First-principles data

1. gaseous Si(SiCl3)Cl, name: chloro(trichlorosilyl)silicon: ωB97X-D3(BJ) central-atom Hirshfeld charge q(Si) 0.20 e, Hirshfeld charge on the trichlorosilyl ligand -0.11 e, Hirshfeld charge on the terminal Cl atom bonded to the central Si -0.10 e